DFT-HSE06 predicts that the point defect Cu_Si in 3C-SiC (3C polytype, charge 0, spin 3/2, about Td symmetry, nucleus: Si with 4 C at 1.89 Å, 5.34 Å from the atom with the most spin, mean of 12 alike) (remark: the isotropic part lacks core polarization) has a smallest-magnitude principal value of the ²⁹Si hyperfine tensor of 0.61 MHz, a ²⁹Si hyperfine parameter A2 (principal values ordered by magnitude) of 0.94 MHz and a ²⁹Si HF tensor principal value Aii (largest in magnitude) of 1.00 MHz.
DD-PBE0 on HSE06 geometries predicts that W on Hf's site next to a vacancy of Hf in HfZrO4 (space group Pc) (polar orthorhombic phase, Hf and Zr in alternate (001) planes, charge -3, spin 1/2, about C1 symmetry, nucleus: O with 1 W at 2.07 Å, 2 Zr at 2.16 to 2.35 Å and 1 Hf at 2.29 Å, 2.07 Å from the atom with the most spin) has an isotropic part of the ¹⁷O hyperfine tensor of 1.05 MHz, a ¹⁷O dipolar hyperfine coupling T (A∥ = a_iso + 2T) of -4.83 MHz, a quadrupolar coupling constant χ of oxygen-17 of -2.05 MHz and a local spin population from Voronoi analysis of 0.040 electrons.
HSE06 ΔSCF gives an O atom (bonded to 1 H at 0.96 Å and 2 Al at 1.82 to 1.98 Å; bonded to the added H; 3.2 Å into the amorphous Al2O3 from the interface at the Si face (0001) of 4H-SiC) at interstitial H (charge +1; 4.0 Å into the amorphous Al2O3 from the interface at the Si face (0001) of 4H-SiC) in a stack of Al2O3 on 4H-SiC(0001) (remark: atoms' shifts narrowly missed their lab check; one small model of the interface) an O 1s core-level shift with respect to the mean binding energy in the interior of a-Al2O3 without the defect of 2.21 eV.
ωB97M-V/SMD//B3LYP-D4 predicts that the HF2⁻-induced splitting of the Si–Si linkage in Si(SiH3)3-SiH3 (a molecular model of silicon) in water with NH4⁺ present (extra explicit H2O: 3, etchant: 1 mol/L, preassociated, pathway: direct, no adduct) (remark: this method missed its lab check) has a contribution of the gas-phase electronic energy to Δ‡G at T = 25 °C of 102.0 kJ mol⁻¹, an implicit-solvent correction to the activation free energy at 25 °C of -24.3 kJ mol⁻¹, a ΔZPVE term in ΔG‡ (25 °C) of 3.3 kJ mol⁻¹, a thermal contribution to the activation enthalpy (excluding zero-point energy) at 25 °C of 0.6 kJ mol⁻¹ and an entropic contribution (−TΔS‡) to the Gibbs free energy of activation at 25 °C of 54.1 kJ mol⁻¹.
r2SCAN+rVV10 predicts that ferroelectric t-PbZr0.5Ti0.5O3(001) (P4mm) between (001)-oriented vanadium plates with no voltage across them (16 cation planes thick, ending in (Zr,Ti)O2 below and PbO above, ordered alloy, bcc V strained to fit the film, single domain, polarized away from the top interface, at the interface that the polarization points toward) (remark: not checked against measurements; the electrode is strained by up to 5.3%; an interface reacted) has an areal number density of film O to electrode V contacts of 12.6 per nm², a shortest O(film)–V(electrode) distance of 2.04 Å, a mean interfacial bond length between film O and electrode V of 2.05 Å, an areal number density of film Ti to electrode V contacts of 15.7 per nm², a shortest Ti(film)–V(electrode) distance of 2.72 Å and a mean interfacial bond length between film Ti and electrode V of 2.85 Å.
PBEsol ΔSCF on r2SCAN+rVV10 geometries predicts that an F atom (bonded to 2 Hf of the surface; one of 3 alike) of reacted NF3 (split into N (on O) and 3 × F (on Hf)) on bare monoclinic HfO2(001) (coverage 0.95 per nm²) (remark: its lab check passed, but had no case like this; the surface is metastable, as it has a lower form; other products may be lower) has a F 1s binding energy (referenced to the vacuum level of the adsorbate-free surface, calibrated to one measured line) of 690.58 eV.
harmonic transition-state theory on r2SCAN+rVV10//rev-vdW-DF2 predicts that the reaction Rh(EtCp)(chd)* → Rh(chd)* + (EtCp)* on Rh(111) precovered with 10.2 H per nm² (1.57 nm² cell, chd: 1,3-cyclohexadiene) (remark: the same calculation in rev-vdW-DF2 missed its lab check on clean surfaces' barriers; DFT didn't follow the whole path; the saddle is mainly another motion than the bond's breaking; the slab's lower magnetic state isn't used; may be too fast, as any rise to the separated fragments isn't counted) has a base-10 logarithm of the forward reaction rate constant in s⁻¹ at 200 °C of 8.2, a base-10 logarithm of the forward reaction rate constant in s⁻¹ at 300 °C of 8.9 and a base-10 logarithm of the forward reaction rate constant in s⁻¹ at 400 °C of 9.3.
DD-PBE0 on HSE06 geometries gives the C_O–Ti_In complex in cubic In2O3 (charge +2, spin 1/2, on the In site with 6 O at a mean 2.19 Å, about C1 symmetry, nucleus: Ti with 5 O at 1.97 to 2.07 Å and 1 C at 1.99 Å, part of the defect, 1.99 Å from the atom with the most spin) (remark: not checked against measurements) a nuclear quadrupole coupling constant CQ of ⁴⁷Ti of -37.9 MHz.
LC-ωPBE-D3(BJ)/SMD//B3LYP-D4 predicts that the aqueous-phase reaction of F⁻ with the hafnium silicate model cluster SiF3–OHf(OH)3 that breaks the Si–O bond (3 extra explicit H2O, [etchant] = 1 M, associative pathway) (remark: this method missed its lab check; includes the metal's uptake of water; the metal may hold too few waters; forms with a further bridge, which can be much lower, were left out) has a Gibbs free energy of association of the separated reactants into the reactant complex at 25 °C of -37.0 kJ mol⁻¹, a Gibbs energy of activation Δ‡G for TS1 measured from the isolated reactants (formation of the Si-F bond, 25 °C) of -25.1 kJ mol⁻¹, a free energy of intermediate 1 (adduct) at 25 °C with respect to the separated reactants of -48.2 kJ mol⁻¹, a ΔG(separated reactants → TS2) at 25 °C with 2 H transfers in TS2 of -12.5 kJ mol⁻¹, a second-intermediate free energy referenced to the free reactants (adduct, 25 °C) of -27.2 kJ mol⁻¹ and a free energy of the third transition state (Si–O bond forming, hydrogen transfer) with respect to the isolated reactants at 25 °C of -8.9 kJ mol⁻¹.
r2SCAN molecular dynamics gives the O primary knock-on atom (PKA) in InGaZnO4 (layered, Ga/Zn-ordered structure, axes b < a < c, bonded to 3 In and 1 Zn, 182-atom cell at 0 K, kicked along [0.54 -0.85 1], 38° from pointing at a bonded neighbour, on a line that passes 0.7 Å from the O atom 4.7 Å ahead, one trajectory after a recoil of 18.8 eV) (remark: may be off, as a trajectory didn't conserve energy well) a PKA displacement at t = 2.99 fs of 0.44 Å, a PKA displacement at t = 3.74 fs of 0.55 Å, a PKA displacement at t = 6.04 fs of 0.85 Å, a PKA displacement at t = 8.54 fs of 1.13 Å, a PKA displacement at t = 12.49 fs of 1.49 Å and a PKA displacement at t = 18.91 fs of 2.02 Å.
RPBE on r2SCAN geometries gives one impact of a neutral 50 eV Ar atom on Si(111)-H (one H per top Si atom) with Cl substituted for H at 5.2 nm⁻² (at the instant of maximum force on the projectile, normal incidence onto a 0 K slab, aimed 0.1 Å from the highest Si, flight line 0.10 Å from H (1.5 Å above the top) and 0.10 Å from Si (at the top)) (remark: not checked against measurements; one trajectory, not a mean) a PE vs. resting slab + distant projectile of 12.86 eV.
r2SCAN on r2SCAN+rVV10 geometries predicts that a Ta atom (bonded to 5 Cl, and to F of the surface) of intact adsorbed TaCl5 on β-Si3N4 (0001) surface holding 6.0 F atoms and 6.0 NH species per nm² (coverage 0.67 × 10¹⁴ cm⁻²) has a Bader atomic charge q(Ta) in the electronic ground state of 2.54 e.
HSE06 on r2SCAN+rVV10 geometries gives P-InS/SnSe2 with GaSe-type InS above SnSe2, AbC BccB stacking (registry given bottom first, anions in caps, strained to a shared lattice constant a) (remark: not checked against measurements) an E_VBM − E_vac(top) at 0.25 of the way from Γ to M of -6.604 eV, a contribution of layer 1 from the bottom to the valence band maximum of 100 %, a contribution of layer 2 from the bottom to the valence band maximum of 0.00 %, a vacuum-aligned CBM at M (top-side vacuum reference) of -5.125 eV, a CBM weight on layer 1 from the bottom of 98 % and a CBM weight on layer 2 from the bottom of 2 %.
HSE06 ΔSCF gives an O atom (bonded to 1 Ga at 1.83 Å, 1 Al at 1.86 Å and 1 Zn at 1.98 Å; 3.0 Å from the defect's centre; 0.8 Å into the amorphous InGaZnO4 from the interface) at a Ga vacancy with added 2 H (charge -1; 2.3 Å into the amorphous InGaZnO4 from the interface) in a stack of all-amorphous Al2O3-on-InGaZnO4 stack (remark: atoms' shifts narrowly missed their lab check; one small model of the interface; includes a wider rearrangement of the stack; an unsure alignment; the passivant doesn't stay bonded at the defect) an O 1s core-level shift with respect to the mean binding energy in the interior of a-InGaZnO4 without the defect of -0.20 eV.
rev-vdW-DF2 gives Ta(CH3)2(NH) on N-terminated ε-TaN(10-11) a r(C–H) within the adsorbate of 1.15 Å and a r(Ta–N) within the adsorbate of 2.02 Å.
rev-vdW-DF2 gives an ordered monolayer of the carboxylic acid C19H38O2 (R-COOH → RCOO* + ½ H2, R = octadecyl) on pristine TiN(100) (3.2 molecules/nm², 2 per cell) (remark: this kind of calculation missed its lab check; such tilts were far too large) a mean chain tilt from the substrate normal of 55.5 °.